Relaxed structures from a DFT study of Se on P's site next to interstitial H in InP (F-43m)

They can include metastable forms and reference structures, such as a clean host or a free molecule. Learned potentials proposed many of the starting structures, and made any amorphous part.

A periodic cell (HIn128P127Se, charge +2), relaxed in HSE06:
257
Lattice="-11.8042 11.8042 11.8042 11.8042 -11.8042 11.8042 11.8042 11.8042 -11.8042" pbc="T T T"
In 11.807 8.853 -8.847
In 8.856 11.81 -8.845
P 7.377 7.379 -7.374
P 10.328 10.327 -7.378
P 7.378 13.282 -7.375
In 5.902 5.902 -5.901
In 11.806 5.901 -5.901
In 14.754 8.844 -5.901
In 8.853 8.854 -5.9
In 5.905 11.804 -5.902
In 11.796 11.799 -5.901
In 8.849 14.756 -5.9
P 7.376 4.428 -4.428
P 13.28 4.426 -4.428
P 4.428 7.376 -4.427
P 10.329 7.376 -4.43
P 7.378 10.329 -4.428
P 13.273 10.321 -4.433
P 4.431 13.279 -4.426
P 10.325 13.278 -4.429
In 8.854 5.902 -2.959
In 14.76 5.898 -2.956
In 11.8 8.847 -2.954
In 5.9 8.855 -2.958
In 2.956 11.806 -2.954
In 8.849 11.804 -2.954
In 5.904 14.757 -2.952
In 17.709 2.956 -2.949
In 2.964 17.711 -2.946
P 13.274 1.484 -1.471
P 19.182 1.481 -1.47
P 4.424 4.424 -1.485
P 10.33 4.429 -1.482
P 16.233 4.428 -1.477
P 7.38 7.38 -1.485
P 13.291 7.382 -1.487
P 4.429 10.33 -1.479
P 10.332 10.333 -1.483
P 1.479 13.278 -1.473
P 7.379 13.281 -1.479
P 4.43 16.23 -1.475
P 1.48 19.179 -1.472
In 0.003 0.005 0.005
In 17.711 0.033 0.031
In 8.864 2.94 -0.02
In 2.943 2.953 -0.02
In 14.762 2.953 -0.003
In 5.904 5.899 -0.028
In 11.826 5.897 -0.027
In 14.755 8.847 0.005
In 2.94 8.864 -0.018
In 8.851 8.861 -0.02
In 5.9 11.812 -0.009
In 11.799 11.801 0.005
In 2.955 14.758 -0.001
In 8.847 14.752 0.003
In 0.017 17.712 0.018
P 4.405 1.44 1.436
P 10.364 7.399 1.436
P 13.272 -1.468 1.488
P 19.179 -1.467 1.486
P -1.476 1.476 1.476
P 10.329 1.475 1.473
P 16.226 1.492 1.493
P 1.466 4.419 1.465
P 7.381 4.423 1.458
P 13.288 4.433 1.469
P 4.428 7.376 1.451
P 1.475 10.329 1.473
P 7.385 10.337 1.465
P -1.474 13.278 1.478
P 4.429 13.281 1.473
P 1.48 16.225 1.48
P 7.376 16.229 1.477
P -1.474 19.179 1.481
P 4.426 19.177 1.475
P 1.472 22.129 1.475
In 8.865 -0.028 2.927
In 5.911 2.882 2.859
In 11.832 2.938 2.927
In 2.922 5.932 2.899
In 8.922 5.893 2.86
In 14.765 5.902 2.948
In -0.013 8.86 2.939
In 5.872 8.882 2.899
In 2.944 11.817 2.939
In 5.899 14.759 2.95
In 11.803 -2.956 2.956
In 17.709 -2.947 2.962
In 2.944 -0.012 2.953
In 14.76 0.001 2.956
In -0.009 2.953 2.952
In 17.711 2.961 2.96
In 11.815 8.859 2.953
In -2.953 11.804 2.954
In 8.85 11.813 2.951
In 0 14.757 2.954
In -2.946 17.711 2.965
In 2.954 17.706 2.954
P 4.361 4.333 4.343
P 7.471 7.443 4.343
P 7.372 -4.429 4.43
P 13.278 -4.427 4.43
P 4.423 -1.483 4.422
P 10.327 -1.479 4.431
P 16.231 -1.474 4.43
P 1.47 1.473 4.424
P 7.364 1.452 4.405
P 13.283 1.476 4.431
P -1.48 4.427 4.426
P 10.352 4.44 4.405
P 16.233 4.432 4.43
P -4.426 7.378 4.427
P 1.466 7.371 4.419
P 13.287 7.381 4.422
P -1.476 10.329 4.427
P 4.433 10.338 4.419
P 10.331 10.334 4.424
P -4.426 13.278 4.429
P 1.475 13.279 4.427
P 7.377 13.283 4.426
P -1.474 16.229 4.429
P 4.426 16.23 4.427
P 1.476 19.179 4.426
In 6.183 5.62 5.383
In 9 2.804 5.78
In 2.875 8.929 5.845
In 8.857 -2.966 5.899
In 14.761 -2.957 5.9
In 5.91 -0.039 5.898
In 11.831 -0.028 5.895
In 2.912 2.915 5.945
In 14.77 2.947 5.899
In -5.899 5.903 5.903
In -0.021 5.906 5.901
In 11.843 5.894 5.898
In -2.956 8.855 5.899
In 8.889 8.892 5.945
In -5.901 11.802 5.903
In -0.019 11.822 5.899
In 5.898 11.825 5.901
In -2.956 14.76 5.902
In 2.949 14.759 5.899
In 5.9 17.702 5.903
H 5.085 6.718 6.88
P 7.377 -7.378 7.378
P 13.279 -7.378 7.376
P 4.427 -4.429 7.375
P 10.329 -4.431 7.378
P 7.378 -1.492 7.379
P 13.29 -1.486 7.384
P 4.414 1.436 7.367
P 10.359 1.444 7.401
P -4.427 4.427 7.378
P 1.457 4.427 7.383
Se 7.408 4.395 7.378
P 13.296 4.425 7.379
P -7.375 7.377 7.375
P -1.482 7.379 7.38
P 10.368 7.39 7.367
P -4.427 10.328 7.377
P 7.377 10.347 7.382
P 1.451 10.353 7.39
P -1.484 13.288 7.379
P 4.425 13.285 7.379
P 4.219 7.585 7.603
In 14.753 -5.901 8.846
In -5.898 8.848 8.848
In -2.954 11.804 8.848
In -5.902 14.754 8.845
In -0.001 14.758 8.848
In 11.804 -8.85 8.85
In 8.851 -5.904 8.852
In 5.897 -2.965 8.858
In 11.802 -2.956 8.85
In 2.926 -0.032 8.87
In 8.848 -0.028 8.852
In -0.02 2.939 8.865
In 11.832 2.956 8.852
In -2.956 5.899 8.855
In 2.844 5.867 8.945
In -0.022 8.859 8.856
In 11.836 8.878 8.87
In 5.936 8.96 8.945
In -8.848 11.808 8.851
In 2.944 11.826 8.856
In 8.865 11.824 8.865
In 5.772 2.826 8.969
In 8.978 6.032 8.969
P 10.327 -7.379 10.325
P 7.378 -4.43 10.329
P 13.278 -4.429 10.325
P 4.429 -1.481 10.333
P 10.33 -1.479 10.331
P 1.473 1.474 10.331
P 7.394 1.464 10.343
P -1.481 4.426 10.334
P 10.34 4.41 10.343
P -4.428 7.375 10.328
P -7.382 10.317 10.317
P -1.485 10.334 10.333
P 10.33 10.331 10.331
P -4.43 13.278 10.322
P 4.412 4.44 10.357
P 1.429 7.399 10.376
P 7.364 7.392 10.357
P 4.405 10.374 10.376
In 8.855 -8.847 11.807
In 5.903 -5.904 11.805
In 11.796 -5.9 11.795
In 8.85 -2.956 11.803
In 5.896 -0.017 11.822
In 11.802 0.001 11.802
In 2.929 2.936 11.833
In 8.849 2.955 11.832
In -5.9 5.9 11.805
In -0.033 5.897 11.835
In 5.902 5.902 11.844
In -2.954 8.846 11.801
In -8.848 8.853 11.809
In 2.943 8.861 11.83
In 8.868 8.875 11.833
In -5.897 11.782 11.777
In 0.002 11.802 11.801
P 7.379 -7.376 13.281
P 4.43 -4.427 13.279
P 10.326 -4.429 13.277
P 1.479 -1.473 13.279
P 7.382 -1.48 13.284
P -1.476 1.476 13.281
P 4.429 1.473 13.285
P 1.467 4.429 13.29
P 7.377 4.426 13.297
P -1.493 7.382 13.297
P 4.422 7.382 13.291
P -4.433 10.32 13.273
In 8.849 -5.9 14.754
In 5.902 -2.954 14.758
In 2.951 -0.003 14.761
In -0.006 2.948 14.763
In 5.897 2.946 14.77
In -2.961 5.897 14.764
In 2.947 5.899 14.766
In -5.903 8.843 14.753
P 4.429 -1.476 16.23
P 1.477 1.476 16.23
P -1.478 4.426 16.233
P 4.425 4.427 16.234
In 2.96 -2.95 17.707
In 0.004 0.008 17.708
In -2.953 2.955 17.708
In 2.95 2.951 17.708
In 0 5.899 17.707
P 1.483 -1.469 19.175
P -1.475 1.479 19.179
P 4.428 1.475 19.178
P 1.471 1.472 22.126

A periodic cell (HIn128P127Se), relaxed in HSE06:
257
Lattice="-11.8042 11.8042 11.8042 11.8042 -11.8042 11.8042 11.8042 11.8042 -11.8042" pbc="T T T"
In 8.853 11.803 -8.854
P 7.378 7.416 -7.377
P 13.291 7.394 -7.38
P 10.336 10.335 -7.38
P 7.377 13.278 -7.378
In 11.826 5.928 -5.892
In 8.85 8.873 -5.905
In 5.901 11.803 -5.902
In 8.852 14.753 -5.903
P 13.293 4.43 -4.426
P 10.328 7.388 -4.427
P 7.375 10.335 -4.419
P 4.426 13.28 -4.427
P 7.335 4.469 -4.325
In 5.892 8.848 -2.96
In 11.804 8.859 -2.951
In 2.951 11.803 -2.952
In 5.904 14.754 -2.954
In 2.949 17.707 -2.95
In 5.877 2.941 -2.928
In 11.859 2.994 -2.896
In 17.712 2.955 -2.95
In 8.863 5.928 -2.929
In 14.765 5.909 -2.943
In 8.852 11.807 -2.948
P 1.473 1.476 -1.473
P 7.374 1.475 -1.462
P 13.29 1.463 -1.465
P 19.183 1.478 -1.477
P 4.411 4.43 -1.464
P 10.329 4.43 -1.462
P 16.234 4.427 -1.473
P 1.475 7.378 -1.476
P 7.375 7.394 -1.464
P 13.28 7.38 -1.475
P 4.427 10.329 -1.476
P 10.329 10.332 -1.474
P 1.477 13.28 -1.478
P 7.377 13.283 -1.474
P 4.432 16.233 -1.481
P 1.475 19.182 -1.475
In -0.001 -0.001 0
In 5.895 -0.008 0.01
In 11.805 -0.001 0.016
In 17.71 0.003 -0.001
In 2.94 2.953 0.006
In 8.854 2.95 0.012
In 14.764 2.955 0.009
In 0.001 5.903 -0.002
In 5.901 5.904 -0.003
In 11.812 5.909 0.01
In 2.951 8.853 -0.004
In 8.851 8.864 0.006
In 5.902 11.804 -0.002
In 2.957 14.757 -0.01
In 5.9 17.705 0.003
In 2.947 20.657 0.001
P 1.474 -1.475 1.476
P 7.378 -1.478 1.48
P 13.282 -1.478 1.478
P 19.182 -1.47 1.469
P -1.476 1.476 1.476
P 4.424 1.478 1.476
P 10.329 1.476 1.483
P 16.232 1.475 1.477
P 1.469 4.429 1.481
P 7.376 4.429 1.476
P 13.282 4.427 1.479
P 4.426 7.379 1.475
P 10.327 7.381 1.476
P 1.476 10.329 1.473
P 7.376 10.335 1.481
P 4.427 13.282 1.473
P 1.487 16.234 1.46
In 2.954 5.9 2.95
In 0.008 8.844 2.944
In 5.904 8.851 2.95
In 2.961 11.796 2.944
In 0.022 14.745 2.926
In 2.948 17.708 2.95
In -0.009 20.652 2.941
In 5.9 -2.953 2.954
In 11.801 -2.949 2.955
In 17.706 -2.938 2.951
In 2.949 0 2.951
In 8.85 -0.001 2.957
In 14.753 0.003 2.955
In -0.003 2.95 2.953
In 5.901 2.951 2.952
In 11.805 2.955 2.957
In 17.708 2.951 2.953
In -2.951 5.902 2.95
In 8.853 5.903 2.951
In 14.758 5.904 2.953
In 11.805 8.856 2.951
In 8.855 11.808 2.953
In 5.902 14.755 2.95
P 7.378 -4.427 4.427
P 13.275 -4.419 4.428
P 4.432 -1.469 4.425
P 10.326 -1.473 4.429
P 16.224 -1.47 4.428
P 1.477 1.479 4.426
P 7.377 1.479 4.428
P 13.278 1.478 4.429
P -1.479 4.426 4.426
P 4.428 4.427 4.427
P 10.326 4.427 4.428
P 16.232 4.427 4.427
P 1.478 7.374 4.427
P 7.378 7.377 4.427
P 13.274 7.373 4.425
P -1.475 10.316 4.423
P 4.43 10.327 4.427
P 10.326 10.327 4.426
P 1.489 13.28 4.423
P 7.378 13.283 4.426
P 4.426 16.233 4.425
P -1.374 16.273 4.385
In -3.372 15.176 5.482
In 5.902 -5.901 5.903
In 11.806 -5.9 5.902
In 8.853 -2.952 5.903
In 2.957 -2.94 5.901
In 14.753 -2.949 5.908
In 0.003 0.003 5.901
In 5.903 0.004 5.904
In 11.801 0.003 5.904
In 2.953 2.951 5.902
In 8.852 2.953 5.905
In 14.757 2.952 5.903
In -5.903 5.902 5.902
In 0.001 5.897 5.899
In 5.904 5.901 5.903
In 11.801 5.901 5.904
In -2.95 8.841 5.903
In 2.96 8.845 5.899
In 14.745 8.848 5.901
In 8.854 8.852 5.902
In 0.055 11.75 5.86
In 5.908 11.804 5.899
In 11.802 11.802 5.901
In 2.963 14.754 5.903
Se -1.529 13.334 7.324
P 7.378 -7.377 7.375
P 13.274 -7.375 7.385
P 4.427 -4.423 7.376
P 10.329 -4.426 7.377
P 16.23 -4.426 7.363
P 1.477 -1.472 7.378
P 7.377 -1.477 7.375
P 13.275 -1.471 7.377
P -1.477 1.475 7.376
P 4.426 1.476 7.378
P 10.327 1.478 7.379
P -4.427 4.426 7.375
P 1.474 4.425 7.376
P 7.377 4.428 7.38
P 13.281 4.428 7.375
P -1.475 7.371 7.378
P 4.428 7.376 7.379
P 10.328 7.378 7.378
P 16.228 7.378 7.376
P -4.43 10.316 7.378
P 1.486 10.319 7.391
P 7.379 10.331 7.376
P 13.277 10.327 7.378
P 4.434 13.28 7.378
In 14.761 -5.892 8.844
In 11.802 -8.851 8.856
In 8.855 -5.903 8.85
In 11.806 -2.95 8.852
In 5.901 -2.948 8.854
In 2.951 0.002 8.855
In 8.852 -0.002 8.851
In -0.003 2.95 8.85
In 5.901 2.952 8.855
In 11.807 2.953 8.851
In -2.954 5.897 8.854
In 2.949 5.899 8.851
In 8.853 5.904 8.855
In -5.909 8.844 8.861
In 0.001 8.838 8.854
In 5.906 8.855 8.851
In 11.803 8.854 8.855
In -2.994 11.75 8.908
In 2.967 11.804 8.854
In 8.855 11.808 8.85
P 10.326 -7.376 10.331
P 7.376 -4.431 10.323
P 4.427 -1.474 10.329
P 10.329 -1.477 10.326
P 1.471 1.477 10.324
P 7.375 1.468 10.323
P -1.478 4.425 10.327
P 4.42 4.426 10.324
P 10.336 4.429 10.323
P -4.426 7.374 10.331
P 1.478 7.376 10.331
P 7.378 7.385 10.324
P -7.38 10.329 10.329
P -1.462 10.319 10.339
P 4.429 10.327 10.331
P 10.328 10.333 10.325
In 8.854 -8.852 11.806
In 5.904 -5.9 11.807
In 8.851 -2.956 11.794
In 2.951 -2.947 11.805
In 0.001 0.002 11.804
In 5.892 0.01 11.81
In 11.804 0.001 11.799
In 2.949 2.946 11.802
In -2.951 2.951 11.806
In 8.85 2.955 11.784
In -0.003 5.899 11.803
In 5.901 5.903 11.791
In 11.795 5.913 11.81
In -2.955 8.845 11.813
In 2.957 8.848 11.81
In 8.859 8.856 11.802
P 7.378 4.426 13.241
P 7.377 -7.377 13.281
P 4.426 -4.426 13.279
P 10.327 -4.426 13.277
P 1.475 -1.474 13.28
P 7.375 -1.486 13.264
P -1.475 1.477 13.28
P 4.426 1.491 13.279
P 10.328 1.477 13.27
P -4.426 4.427 13.281
P 1.471 4.426 13.273
P -7.378 7.379 13.279
P -1.474 7.376 13.282
P 4.43 7.375 13.283
P 10.314 7.378 13.28
In 2.956 0.01 14.745
In 8.864 -0.022 14.73
In 5.9 -2.947 14.754
In 0.002 2.952 14.754
In 5.921 2.981 14.774
In -2.951 5.901 14.757
In 2.938 5.903 14.755
In 8.824 5.883 14.774
P 7.376 -4.426 16.229
P 4.411 -1.486 16.228
P 7.335 1.374 16.188
P 1.469 1.468 16.228
P -1.474 4.428 16.23
P 4.388 4.426 16.232
H 7.356 4.448 16.209
In 5.877 -0.022 17.717
In -2.948 2.953 17.705
In 2.931 2.955 17.703
In 5.921 5.884 17.678
P -1.475 1.478 19.18
P 4.417 1.477 19.181
In 2.946 0.001 20.657

A periodic cell (HIn128P127Se, charge +2), relaxed in DD-r2SCAN (10.3% exact exchange):
257
Lattice="-11.784 11.784 11.784 11.784 -11.784 11.784 11.784 11.784 -11.784" pbc="T T T"
In 11.786 8.838 -8.831
In 8.84 11.79 -8.829
P 7.364 7.366 -7.36
P 10.309 10.309 -7.365
P 7.364 13.259 -7.362
In 5.891 5.892 -5.89
In 11.785 5.891 -5.89
In 17.673 5.889 -5.89
In 8.837 8.839 -5.889
In 14.728 8.829 -5.89
In 5.894 11.784 -5.891
In 11.775 11.779 -5.89
In 8.833 14.731 -5.889
P 7.363 4.421 -4.419
P 13.257 4.419 -4.419
P 4.42 7.364 -4.419
P 10.31 7.364 -4.422
P 16.203 7.363 -4.42
P 7.365 10.311 -4.419
P 13.25 10.304 -4.425
P 4.423 13.256 -4.417
P 10.306 13.256 -4.421
In 8.838 5.892 -2.953
In 14.734 5.888 -2.95
In 5.89 8.84 -2.952
In 11.783 2.949 -2.95
In 17.678 2.951 -2.943
In 11.779 8.833 -2.948
In 2.95 11.786 -2.948
In 8.833 11.784 -2.948
In 5.893 14.732 -2.946
In 2.959 17.681 -2.94
P 13.25 1.481 -1.468
P 19.148 1.479 -1.467
P 4.416 4.417 -1.481
P 10.311 4.422 -1.478
P 16.204 4.42 -1.473
P 7.367 7.367 -1.481
P 13.267 7.37 -1.484
P 4.421 10.313 -1.475
P 10.314 10.316 -1.48
P 1.476 13.255 -1.47
P 7.366 13.259 -1.476
P 4.422 16.202 -1.472
P 1.477 19.146 -1.468
In 0.002 0.005 0.005
In 17.68 0.033 0.032
In 2.937 2.948 -0.019
In 8.847 2.936 -0.018
In 14.735 2.948 -0.002
In 5.894 5.89 -0.027
In 11.805 5.887 -0.025
In 2.935 8.849 -0.017
In 8.836 8.846 -0.019
In 14.729 8.833 0.006
In 5.889 11.793 -0.009
In 11.778 11.781 0.005
In 2.95 14.733 -0.001
In 8.831 14.728 0.004
In 0.015 17.681 0.018
P 4.396 1.438 1.436
P 4.42 7.364 1.45
P 10.345 7.387 1.436
P 13.248 -1.465 1.487
P 19.145 -1.465 1.484
P -1.474 1.473 1.475
P 10.31 1.473 1.472
P 16.198 1.49 1.492
P 1.463 4.411 1.462
P 7.366 4.417 1.458
P 13.264 4.426 1.467
P 1.472 10.312 1.472
P 7.372 10.321 1.462
P -1.472 13.255 1.476
P 4.421 13.259 1.471
P 1.476 16.198 1.478
P 7.363 16.202 1.475
P -1.472 19.146 1.479
P 4.418 19.145 1.473
P 1.469 22.092 1.473
In 2.938 -0.011 2.949
In 8.849 -0.027 2.924
In -0.01 2.948 2.947
In 5.899 2.879 2.857
In 11.81 2.935 2.924
In 2.915 5.921 2.894
In 8.904 5.885 2.857
In 14.739 5.893 2.944
In -0.014 8.845 2.934
In 11.795 8.845 2.949
In 5.863 8.869 2.894
In 2.938 11.797 2.934
In 8.835 11.794 2.947
In 5.888 14.734 2.946
In 2.948 17.676 2.949
In 11.782 -2.95 2.952
In 17.678 -2.942 2.958
In 14.733 0.001 2.952
In 17.68 2.956 2.956
In -2.948 11.784 2.951
In -0.001 14.732 2.951
In -2.942 17.681 2.962
P 4.35 4.328 4.34
P 7.455 7.433 4.34
P 7.358 -4.421 4.424
P 13.255 -4.419 4.423
P 4.415 -1.48 4.415
P 10.309 -1.475 4.424
P 16.202 -1.471 4.423
P 1.466 1.471 4.417
P 7.35 1.451 4.399
P 13.259 1.475 4.424
P -1.478 4.42 4.419
P 10.332 4.434 4.399
P 16.204 4.425 4.424
P -4.419 7.366 4.42
P 1.462 7.357 4.411
P 13.264 7.369 4.415
P -1.473 10.311 4.421
P 4.426 10.321 4.411
P 10.313 10.317 4.417
P -4.418 13.255 4.423
P 1.472 13.257 4.421
P 7.364 13.262 4.419
P -1.472 16.202 4.423
P 4.418 16.202 4.42
P 1.472 19.146 4.419
In 6.162 5.621 5.381
In 8.982 2.802 5.773
In 2.874 8.909 5.832
In 11.783 -5.895 5.893
In 8.841 -2.96 5.89
In 14.735 -2.951 5.892
In 5.899 -0.039 5.889
In 11.81 -0.026 5.886
In 2.905 2.91 5.936
In 14.744 2.942 5.89
In -5.889 5.894 5.894
In -0.022 5.896 5.892
In 11.822 5.884 5.889
In -2.951 8.841 5.891
In 8.874 8.878 5.936
In -5.892 11.782 5.894
In -0.017 11.8 5.891
In 5.888 11.806 5.892
In -2.951 14.734 5.893
In 2.943 14.735 5.891
H 5.09 6.693 6.882
P 7.363 -7.365 7.366
P 13.256 -7.365 7.365
P 10.311 -4.423 7.367
P 7.365 -1.489 7.368
P 13.266 -1.483 7.372
P 4.407 1.435 7.355
P 10.34 1.444 7.389
P -4.42 4.42 7.366
P 1.453 4.419 7.371
Se 7.392 4.392 7.366
P 13.272 4.418 7.368
P -7.363 7.365 7.364
P -1.48 7.367 7.368
P 10.349 7.377 7.355
P -4.42 10.311 7.365
P 1.452 10.331 7.377
P 7.364 10.33 7.371
P -7.364 13.257 7.362
P -1.481 13.264 7.368
P 4.417 13.263 7.368
P 4.218 7.566 7.587
In 11.783 -8.834 8.836
In 8.835 -5.894 8.837
In 14.727 -5.89 8.832
In 5.886 -2.959 8.844
In 11.781 -2.951 8.836
In 8.832 -0.028 8.838
In 11.811 2.951 8.838
In -2.952 5.889 8.841
In -5.889 8.834 8.834
In -0.022 8.844 8.841
In -8.833 11.788 8.836
In -2.949 11.785 8.834
In 2.939 11.805 8.841
In -5.892 14.729 8.831
In 2.921 -0.031 8.855
In -0.021 2.934 8.851
In 2.839 5.856 8.931
In 5.927 8.944 8.931
In 11.815 8.863 8.855
In 8.849 11.805 8.851
In 5.763 2.823 8.953
In 8.961 6.02 8.953
P 10.308 -7.366 10.308
P 7.365 -4.422 10.312
P 13.254 -4.421 10.309
P 4.421 -1.477 10.316
P 10.312 -1.476 10.314
P 1.47 1.472 10.314
P 7.381 1.463 10.325
P -1.479 4.419 10.317
P 4.405 4.433 10.339
P 10.321 4.402 10.325
P -4.421 7.363 10.311
P 7.351 7.378 10.339
P -7.37 10.3 10.3
P -1.482 10.317 10.316
P 10.311 10.313 10.314
P -4.423 13.256 10.306
P 1.427 7.386 10.359
P 4.397 10.356 10.359
In 8.839 -8.832 11.788
In 5.893 -5.894 11.786
In 11.775 -5.89 11.775
In 8.834 -2.95 11.783
In 5.886 -0.016 11.802
In 11.782 0.002 11.783
In 2.924 2.932 11.814
In 8.833 2.95 11.813
In -5.891 5.891 11.786
In -0.034 5.887 11.816
In 5.891 5.892 11.825
In -8.834 8.838 11.79
In -2.949 8.832 11.782
In 2.937 8.846 11.811
In 8.852 8.86 11.814
In -5.888 11.763 11.759
In 0.001 11.783 11.782
P 7.365 -7.363 13.259
P 4.422 -4.419 13.257
P 10.308 -4.421 13.255
P 1.476 -1.47 13.257
P 7.369 -1.477 13.262
P -1.474 1.474 13.258
P 4.421 1.471 13.263
P 1.464 4.422 13.268
P 7.364 4.419 13.275
P -1.491 7.37 13.276
P 4.414 7.37 13.269
P -4.426 10.303 13.251
In 8.833 -5.889 14.73
In 5.891 -2.948 14.733
In 2.945 -0.002 14.737
In -0.006 2.943 14.739
In 5.887 2.941 14.745
In -2.957 5.887 14.74
In 2.941 5.89 14.742
In -5.893 8.828 14.728
P 4.421 -1.473 16.203
P 1.474 1.474 16.203
P -1.476 4.419 16.206
P 4.417 4.42 16.208
In 2.954 -2.944 17.677
In 0.004 0.009 17.678
In 2.945 2.946 17.679
In -2.948 2.951 17.678
P 1.479 -1.467 19.143
P -1.473 1.477 19.147
P 1.467 1.47 22.088
